Ba4Fe4O9 (space group Pmmm, #47)
functional: r²SCAN+U
remark: the magnetic order is undecided
highest magnetic moment on any atom: 3.95 μ_B
Js: 0.00 T
absolute DOS spin polarization at EF: 94 %
FM stabilisation energy against the most favourable competing order: -42 meV per magnetic atom

BaCrSe3 (space group P63/mmc, #194)
functional: PBE
highest magnetic moment on any atom: 2.27 μ_B
Js: 0.00 T
absolute DOS spin polarization at EF: 0.0 %
FM stabilisation energy against the most favourable competing order: -33 meV per magnetic atom

RaCrF4 (space group I4/mcm, #140)
functional: r²SCAN+U
remark: the magnetic order is undecided
highest magnetic moment on any atom: 3.03 μ_B
Js: 0.00 T
FM stabilisation energy against the most favourable competing order: 0.0 meV per magnetic atom

TiFe (space group P63/mmc, #194)
functional: r2SCAN
highest magnetic moment on any atom: 2.24 μ_B
Js: 0.48 T
absolute DOS spin polarization at EF: 9 %

tetragonal CuFe2O4 (space group I41/amd)
functional: r2SCAN
highest magnetic moment on any atom: 3.74 μ_B
absolute DOS spin polarization at EF: 0.0 %

CoPd2F6 (space group P42/mnm, #136)
functional: r²SCAN+U
highest magnetic moment on any atom: 2.61 μ_B
Js: 0.00 T
FM stabilisation energy against the most favourable competing order: -56 meV per magnetic atom

NiBO3 (space group R-3, #148)
functional: r2SCAN
highest magnetic moment on any atom: 1.53 μ_B
Js: 0.28 T
FM stabilisation energy against the most favourable competing order: 9.5 meV per magnetic atom

Fe3O5 (space group C2/c, #15)
functional: r2SCAN
highest magnetic moment on any atom: 3.62 μ_B
Js: 0.00 T
FM stabilisation energy against the most favourable competing order: -250.9 meV per magnetic atom

VOCl2 (space group C2/c)
functional: r²SCAN+U+rVV10
highest magnetic moment on any atom: 0.73 μ_B
Js: 0.00 T
FM stabilisation energy against the most favourable competing order: -2 meV per magnetic atom

CsNaFe2O4 (space group Pc, #7)
functional: r2SCAN
highest magnetic moment on any atom: 3.51 μ_B
Js: 0.00 T
FM stabilisation energy against the most favourable competing order: -451 meV per magnetic atom

alpha-AgF2 (space group Pbca)
functional: r2SCAN
highest magnetic moment on any atom: 0.48 μ_B
Js: 0.00 T
FM stabilisation energy against the most favourable competing order: -52.5 meV per magnetic atom
experiment: ordered moment 0.66 μB (orthorhombic, for Ag, 4.2 K)

Zr3Ti2PtSn3 (space group P63/mcm, #193)
functional: r2SCAN
highest magnetic moment on any atom: 0.76 μ_B
Js: 0.13 T
absolute DOS spin polarization at EF: 11 %
FM stabilisation energy against the most favourable competing order: 4.7 meV per magnetic atom

MnRh3S6 (space group P21)
functional: r²SCAN+rVV10
remark: the magnetic order is undecided
highest magnetic moment on any atom: 3.62 μ_B
Js: 0.00 T
absolute DOS spin polarization at EF: 0.0 %
FM stabilisation energy against the most favourable competing order: -1 meV per magnetic atom

RbAuMo2F6 (space group Fm-3m)
functional: r²SCAN+U
highest magnetic moment on any atom: 1.95 μ_B
Js: 0.03 T
absolute DOS spin polarization at EF: 0.0 %
FM stabilisation energy against the most favourable competing order: -22 meV per magnetic atom

MnPt3Zn2 (space group P4/mmm, #123)
functional: PBE
highest magnetic moment on any atom: 3.67 μ_B
Js: 0.00 T
absolute DOS spin polarization at EF: 0.0 %
FM stabilisation energy against the most favourable competing order: -229 meV per magnetic atom

Ti7N3 (space group R3m, #160)
functional: r2SCAN
highest magnetic moment on any atom: 0.26 μ_B
Js: 0.00 T
absolute DOS spin polarization at EF: 0.0 %
FM stabilisation energy against the most favourable competing order: -1.4 meV per magnetic atom

Li2Co2(PO4)(P2O7) (space group P1, #1)
functional: r²SCAN+U
highest magnetic moment on any atom: 3.04 μ_B
Js: 0.00 T
FM stabilisation energy against the most favourable competing order: -5 meV per magnetic atom

AgTi(PO4)2 (space group C2/m, #12)
functional: r2SCAN
highest magnetic moment on any atom: 0.46 μ_B
Js: 0.00 T
FM stabilisation energy against the most favourable competing order: -10 meV per magnetic atom

Li2Mn2OSe2 (space group I4/mmm)
functional: r²SCAN+rVV10
highest magnetic moment on any atom: 3.91 μ_B
Js: 0.00 T
FM stabilisation energy against the most favourable competing order: -158 meV per magnetic atom

CdMnO3 (space group Pnma, #62)
functional: r²SCAN+U
remark: the magnetic order is undecided
highest magnetic moment on any atom: 2.71 μ_B
Js: 0.68 T
FM stabilisation energy against the most favourable competing order: 1 meV per magnetic atom

CrFeAs2 (space group P21/m, #11)
functional: r2SCAN
highest magnetic moment on any atom: 2.83 μ_B
Js: 0.00 T
absolute DOS spin polarization at EF: 0.0 %
FM stabilisation energy against the most favourable competing order: -8 meV per magnetic atom

Cs2Ba4I9 (space group P-1, #2)
functional: r²SCAN+rVV10
remark: the magnetic order is undecided
highest magnetic moment on any atom: 0.09 μ_B
Js: 0.02 T

FeAlRh2O6 (space group P-6m2, #187)
functional: r²SCAN+U
highest magnetic moment on any atom: 3.66 μ_B
Js: 0.00 T
FM stabilisation energy against the most favourable competing order: -296 meV per magnetic atom

Rb3MnO4 (space group Cmc21, #36)
functional: PBE
highest magnetic moment on any atom: 1.38 μ_B
Js: 0.00 T
FM stabilisation energy against the most favourable competing order: -2 meV per magnetic atom